First-principles data

According to PBE+D3(BJ), an I substitutional on Se (I<sub>Se</sub>) in GaInSeTe [No. 160] (at a (0001) biaxial strain of +1% (ordered structure's axes), site fraction 1/7) has a substitution energy E<sub>sub</sub> of 0.33 eV.
According to PBEsol, AlCu<sub>2</sub>Ag<sub>2</sub> [No. 160] has an E<sub>f</sub> of 0.02 eV per atom.
According to LDA, PbCsBr<sub>2</sub>Cl [No. 123] (remark: doubtful: it includes the strain energy of another functional's geometry) has a mixing enthalpy with respect to Pm-3m CsPbBr<sub>3</sub> and Pm-3m CsPbCl<sub>3</sub> of 1.374 meV/atom.
According to r2SCAN+rVV10, a sheet of FeI2 [P-3m1] (1 layer) (remark: not the ground state) has an electron work function of 5.00 eV.